DFT results

Compound  Space group  Method  Result
Mg3Cu2ZnSi2  P3m1  PBEsol  bulk modulus 54 GPa
In2Ga2AlAs5  I-4m2  HSE06  calculated smallest direct gap 1.065 eV; hole mass (harmonic mean over directions) 0.137 m_e